Computed values

When Nb2Co2GaBi (space group I-42d) is calculated with HSE12s (remark: without LO-TO splitting), the highest-frequency Γ mode without LO–TO splitting is 291 cm-1. When Zr3Ni4 (space group I4/mmm) is calculated with MACE-MPA-0 (machine-learned potential) (remark: without LO-TO splitting), the highest-frequency Γ mode without LO–TO splitting is 178 cm-1. When MgAg2TeSe4 (space group Imma) is calculated with SevenNet-0 (machine-learned potential) (remark: without LO-TO splitting), the highest-frequency Γ mode without LO–TO splitting is 205 cm-1. We ran MACE-MPA-0 (machine-learned potential) on Pb4SSe2Te (space group P4/mmm) (remark: without LO-TO splitting) and found that its highest-frequency Γ mode without LO–TO splitting is 207 cm-1. When Pb6S2SeTe3 (space group C2/m) is calculated with SevenNet-0 (machine-learned potential) (remark: without LO-TO splitting), the highest-frequency Γ mode without LO–TO splitting is 145 cm-1. We ran HSE06 on K2Au (space group P6/mmm) (remark: without LO-TO splitting) and found that its highest-frequency Γ mode without LO–TO splitting is 133 cm-1. When Sr3Tl (space group P4/mmm) is calculated with PBEsol (remark: without LO-TO splitting), the highest-frequency Γ mode without LO–TO splitting is 104 cm-1. We ran PBEsol on Ta2Co3Al (space group P4/mmm) (remark: without LO-TO splitting) and found that its highest-frequency Γ mode without LO–TO splitting is 349 cm-1. When Au5Cd4 (space group I4/mmm) is calculated with PET-MAD-S 1.6 (machine-learned potential) (remark: without LO-TO splitting), the highest-frequency Γ mode without LO–TO splitting is 128 cm-1. When C24H20O4 (space group P21/c) (at 4 GPa) is calculated with r²SCAN+D3(BJ) (remark: without LO-TO splitting), the highest-frequency Γ mode without LO–TO splitting is 3277 cm-1. When TlYbF3 (space group Pm-3m) is calculated with PBEsol (remark: without LO-TO splitting), the highest-frequency Γ mode without LO–TO splitting is 402 cm-1. We ran EAM (force field) on NiAg4Al5 (space group P3m1) (remark: doubtful: it relaxed to a cell whose proportions differ from the given one's by over 8%; without LO-TO splitting) and found that its highest-frequency Γ mode without LO–TO splitting is 291 cm-1. When LaMgAl4 (space group F-43m) is calculated with MACE-MPA-0 (machine-learned potential) (remark: without LO-TO splitting), the highest-frequency Γ mode without LO–TO splitting is 338 cm-1. We ran MEAM (force field) on Mn5Ni (space group P-62m) (remark: without LO-TO splitting) and found that its highest-frequency Γ mode without LO–TO splitting is 239 cm-1. We ran SevenNet-l3i5 (machine-learned potential) on LaPtSbO6 (space group P312) (remark: without LO-TO splitting) and found that its highest-frequency Γ mode without LO–TO splitting is 642 cm-1. We ran rVV10 on NbW2MoTe8 (space group P3m1) (remark: without LO-TO splitting) and found that its highest-frequency Γ mode without LO–TO splitting is 265 cm-1.